MACE-MPA-0 (machine-learned potential) run on ScIn2GaO6 (R3), +2% biaxial strain in the (0001) plane, other dimensions held finished: energy relative to the unstrained structure = 11.87 meV per atom, average in-plane normal stress (+ tensile, − compressive) = 7.548 GPa
DFT (PBEsol) run on SrGa2As2 (P21/c), -3% biaxial strain in the (001) plane, other dimensions held finished: energy relative to the unstrained structure = 12.64 meV per atom, average in-plane normal stress (+ tensile, − compressive) = -2.888 GPa
DFT (PBE) run on NaLuO2 (I41/amd), +0.75% biaxial strain in the (001) plane finished: energy relative to the unstrained structure = 1.087 meV per atom, average in-plane normal stress (+ tensile, − compressive) = 1.909 GPa
DFT-LDA run on alpha-quartz SiO2, +1.6% biaxial strain in the (0001) plane, other dimensions held finished: energy relative to the unstrained structure = 1.285 meV per atom, average in-plane normal stress (+ tensile, − compressive) = 1.314 GPa
DFT (PBEsol) run on cubic LaAlO3 (Pm-3m), -3% uniaxial strain along [111] finished: energy relative to the unstrained structure = 12.32 meV per atom, σ (uniaxial, tension positive) = -12.15 GPa
MACE-MPA-0+D3(BJ) (machine-learned potential) run on In3GaSe3S (P3m1), +1% biaxial strain in the (0001) plane finished: energy relative to the unstrained structure = 1.682 meV per atom, average in-plane normal stress (+ tensile, − compressive) = 0.931 GPa
MACE-MPA-0 (machine-learned potential) run on Rb2FBr (P4/mbm), +0.5% uniaxial strain along [100] finished: energy relative to the unstrained structure = 0.067 meV per atom, σ (uniaxial, tension positive) = 0.135 GPa
DFT (PBEsol) run on Ga5AlAs6 (R3), +3.6% biaxial strain in the (0001) plane finished: energy relative to the unstrained structure = 27.85 meV per atom, average in-plane normal stress (+ tensile, − compressive) = 5.089 GPa
r2SCAN meta-GGA run on Sc3GaO6 (R3), -3% biaxial strain in the (11-20) plane finished: energy relative to the unstrained structure = 20.93 meV per atom, average in-plane normal stress (+ tensile, − compressive) = -10.02 GPa
DFT (PBEsol) run on NaHF2 (R-3m), -3.6% uniaxial strain along [0001] finished: energy relative to the unstrained structure = 3.372 meV per atom, σ (uniaxial, tension positive) = -2.347 GPa
PET-MAD-S 1.6 (machine-learned potential) run on In4Te3S (Cmmm), +0.8% biaxial strain in the (001) plane finished: energy relative to the unstrained structure = 0.601 meV per atom, average in-plane normal stress (+ tensile, − compressive) = 0.384 GPa
DFT (PBE) run on HfTiSi2C4 (P3m1), +3% biaxial strain in the (0001) plane, other dimensions held finished: energy relative to the unstrained structure = 25.08 meV per atom, average in-plane normal stress (+ tensile, − compressive) = 10.45 GPa
PBE+D3(BJ) run on graphane (CH) (P-3m1), +1.5% shear strain between [11-20] and [1-100] finished: energy relative to the unstrained structure = 1.133 meV per atom, shear stress = 3.809 GPa
SevenNet-0 (machine-learned potential) run on PtNi3 (C2/m), +2% uniaxial strain along [010] finished: energy relative to the unstrained structure = 3.033 meV per atom, σ (uniaxial, tension positive) = 3.652 GPa
DFT (PBEsol) run on In4P2AsSb (P-4m2), +1.5% biaxial strain in the (001) plane finished: energy relative to the unstrained structure = 2.856 meV per atom, average in-plane normal stress (+ tensile, − compressive) = 1.074 GPa
Tersoff (force field) run on ordered Si0.5Ge0.5 (P63mc), -4.5% biaxial strain in the (0001) plane finished: energy relative to the unstrained structure = 57.80 meV per atom, average in-plane normal stress (+ tensile, − compressive) = -10.10 GPa
DFT-LDA run on wurtzite CuCl (P63mc), -1.6% uniaxial strain along [1-100] (remark: doubtful: it includes the strain energy of another functional's geometry) finished: energy relative to the unstrained structure = -2.419 meV per atom
DFT (PBEsol) run on SrCaGa2H2F8 (I4/mmm), +2% biaxial strain in the (100) plane, other dimensions held (remark: doubtful) finished: energy relative to the unstrained structure = 4.747 meV per atom
PET-OMat-S (machine-learned potential) run on RuNiGeSi (P21), +0.5% uniaxial strain along [010] finished: energy relative to the unstrained structure = 0.161 meV per atom, σ (uniaxial, tension positive) = 0.773 GPa
PBE+D3(BJ) run on hcp Ag (P63/mmc), -1.2% biaxial strain in the (0001) plane (remark: doubtful) finished: energy relative to the unstrained structure = 3.226 meV per atom
GFN1-xTB (tight binding) run on ordered In0.375Ga0.625N (Pm), +1.5% biaxial strain in the (001) plane finished: energy relative to the unstrained structure = 3.412 meV per atom, average in-plane normal stress (+ tensile, − compressive) = 2.467 GPa
DFT (PBEsol) run on Co15Al4 (P4/mmm), -3% biaxial strain in the (001) plane, other dimensions held (remark: doubtful) finished: energy relative to the unstrained structure = 28.22 meV per atom
PBEsol+D3(BJ) run on Al2NP (P3m1), +2% biaxial strain in the (0001) plane, other dimensions held finished: energy relative to the unstrained structure = 9.196 meV per atom, average in-plane normal stress (+ tensile, − compressive) = 4.758 GPa
DFT-LDA run on SnGeSSe, sheet, +2% biaxial strain in its plane finished: energy relative to the unstrained structure = 6.167 meV per atom, avg. in-plane σ2D (tension > 0) = 1.193 N/m